Calculated properties

metathesis reaction Pt(CH₂CHCH₂)₂ + AlH₃ → PtH(CH₂CHCH₂) + AlH₂(CH₂CHCH₂) in the gas phase by ωB97M-V//ωB97X-D3(BJ) (remark: not checked against measurements) => reaction enthalpy ΔHr (298 K) 82.4 kJ/mol, Gibbs free energy of reaction at 100 °C and 1 bar 61.7 kJ/mol, Gibbs free energy of reaction at 200 °C and 1 bar 56.0 kJ/mol, Gibbs free energy of reaction at 300 °C and 1 bar 50.3 kJ/mol, Gibbs free energy of reaction at 400 °C and 1 bar 44.6 kJ/mol
the gas-phase reaction Al(CH3CH(CH3)O)(CH3)2 + SiF(OSiH3)3 → Al(CH3CH(CH3)O)(CH3)F + Si(CH3)(OSiH3)3, second reactant: a molecular model of a fluoride; surface modeled: silica by r2SCAN-D4//ωB97X-D3(BJ) (remark: not checked against measurements) => reaction enthalpy ΔHr (298 K) -47.5 kJ/mol
the gas-phase silylation W((CH3)3CN)2(N(CH3)2)2 + SiH4 → W((CH3)3CN)2(N(CH3)2)(SiH3) + HN(CH3)2 by PBE0-D3(BJ)//ωB97X-D3(BJ) (remark: not checked against measurements) => reaction enthalpy ΔHr (298 K) 35.2 kJ/mol
the gas-phase ligand exchange MnCp2 + AlCl3 → MnCpCl + AlCpCl2 by r2SCAN-D4//ωB97X-D3(BJ) (remark: not checked against measurements; a ground state's spin is unsure) => reaction enthalpy ΔHr (298 K) -3.4 kJ/mol
vapor-phase conversion of InCl₃ to In(CH₃C(O)O)Cl₂ by protonolysis with CH₃C(O)OH (byproduct HCl) by CCSD(T)//ωB97X-D3(BJ) => reaction enthalpy ΔHr (298 K) -18.9 kJ/mol
gas-phase protolysis NiCp2 + CH3SH → Ni(CH3S)Cp + CpH by PW6B95-D3(BJ)//ωB97X-D3(BJ) (remark: the same calculation in ωB97M-V missed its lab check on transition metals' reaction enthalpies) => reaction enthalpy ΔHr (298 K) 69.8 kJ/mol
gas-phase silylation MoH2Cp2 + Si2Cl6 → MoH(SiCl3)Cp2 + SiHCl3 by PBE0-D3(BJ)//ωB97X-D3(BJ) (remark: not checked against measurements) => reaction enthalpy ΔHr (298 K) -83.1 kJ/mol
the gas-phase protolysis Ta(CH3)3Cl2 + HI → Ta(CH3)3ClI + HCl by ωB97M-V//ωB97X-D3(BJ) (remark: this method missed its lab check on transition metals' reaction enthalpies) => reaction enthalpy ΔHr (298 K) 26.3 kJ/mol, Gibbs free energy of reaction at 100 °C and 1 bar 24.4 kJ/mol, Gibbs free energy of reaction at 200 °C and 1 bar 24.1 kJ/mol, Gibbs free energy of reaction at 300 °C and 1 bar 23.8 kJ/mol, Gibbs free energy of reaction at 400 °C and 1 bar 23.5 kJ/mol